At the rev-vdW-DF2 level, the reaction MoH2Cp2(g) + 10 O2(g) → Mo(s) + 10 CO2(g) + 6 H2(g) (remark: this method missed its lab check, putting depositions too far uphill) shows an electronic reaction energy of -40.46 eV, a reaction free energy with each gas at 1 bar (200 °C) of -43.71 eV, a reaction free energy with each gas at 1 bar (300 °C) of -44.26 eV and a reaction free energy with each gas at 1 bar (400 °C) of -44.83 eV.
According to optB88-vdW//rev-vdW-DF2, the reaction Cu(hfac)(vtms)(g) + 7/2 [AlH(CH3)2]2(g) → CuAl2(s) + Al(hfac)(CH3)2(g) + 4 Al(CH3)3(g) + vtms(g) + 7/2 H2(g) (hfac: hexafluoroacetylacetonate, vtms: vinyltrimethylsilane, SiC5H12) (remark: this method missed its lab check, putting depositions too far uphill) has an electronic reaction energy of 0.20 eV, a reaction free energy with each gas at 1 bar (200 °C) of -3.48 eV, a reaction free energy with each gas at 1 bar (300 °C) of -4.19 eV and a reaction free energy with each gas at 1 bar (400 °C) of -4.90 eV.
At the RPBE//rev-vdW-DF2 level, the reaction Co(tmeda)Cl2(g) → Co(s) + 5/2 C(s) + N2(g) + 7/2 CH4(g) + 2 HCl(g) (tmeda: tetramethylethylenediamine) (remark: this method missed its lab check, putting depositions too far uphill) shows an electronic reaction energy of -1.85 eV, a reaction free energy with each gas at 1 bar (200 °C) of -6.14 eV, a reaction free energy with each gas at 1 bar (300 °C) of -6.90 eV and a reaction free energy with each gas at 1 bar (400 °C) of -7.65 eV.
According to r²SCAN+rVV10//rev-vdW-DF2, the reaction 7/3 Ru(s) + Ru(hfac)2(CO)2(g) → 9 C(s) + 10/3 RuF3(g) + 3 CO2(g) + 2 HF(g) (hfac: hexafluoroacetylacetonate) (remark: this method missed its lab check, putting depositions too far uphill) has an electronic reaction energy of 5.78 eV, a reaction free energy with each gas at 1 bar (200 °C) of -0.94 eV, a reaction free energy with each gas at 1 bar (300 °C) of -2.23 eV and a reaction free energy with each gas at 1 bar (400 °C) of -3.51 eV.